Calculated properties

* orthorhombic MgCd₃O₄ (010) surface (Amm2), 13.0 Å slab: DFT (PBE) E_vac − E_CBM 4.9 eV
* trigonal MgCdSSe (112̄0) surface (P3m1), 4.2 Å slab: HSE06@PBE ionisation energy 7.0 eV
* orthorhombic GaAl (100) surface (Aem2), 13.7 Å slab: DFT (PBE) (remark: doubtful) density of states within about 0.2 eV of the Fermi energy 0.240 states/eV per atom
* rhombohedral In₂Al₃P₃As₂ (112̄0) surface (R3m), 6.1 Å slab: DFT (PBEsol) ionisation energy 5.4 eV